HT-clinoenstatite magnesium metasilicate, oxygen interstitial by HSE06 → ε(+/0) − Ev 1.07 eV, Ec − ε(+/0) 5.52 eV, ε(0/-) − Ev 2.94 eV, Ec − ε(0/-) 3.65 eV, ε(-/2-) − Ev 2.99 eV, Ec − ε(-/2-) 3.59 eV
MnCo3Ga2 (space group #65), (001) slab, terminated by half a layer of MnGa2, with 3 Co beneath by r2SCAN → tensile surface stress τ averaged over in-plane directions 2.5 N/m
Cs3HgBr5 (space group #62), (001) slab, Br-terminated, with Cs beneath, from the bulk band edges by HSE06 → CBM depth below vacuum 3.01 eV
Co3Pt5 (space group #123), (100) slab, Co2Pt2-terminated, with CoPt3 beneath by r2SCAN → work function 4.64 eV
La3Cu3Bi4 (space group #220), zirconium substituting for lanthanum by DD-RSH-CAM → ε(+/0) − Ev 0.30 eV, Ec − ε(+/0) 0.00 eV
polar orthorhombic zirconium oxide, cerium substituting for zirconium by r2SCAN with HSE06 band edges (remark: further charges may be stable) → ε(0/-) − Ev 3.68 eV, Ec − ε(0/-) 1.81 eV
hexagonal Mn3Ge, dilute Te impurity by r2SCAN (remark: it replaces Ge) → dissolution energy at saturation 1.89 eV, volume change 14.5 Å³ per solute atom
beta-trisilicon tetranitride (space group #176), oxygen interstitial complexed with a missing silicon atom by HSE06 (remark: v_Si–O_i can rearrange into a lower defect; v_Si can rearrange into a lower defect) → pairing energy (energy released on pairing) for p-type limit, EF = Ev 4.51 eV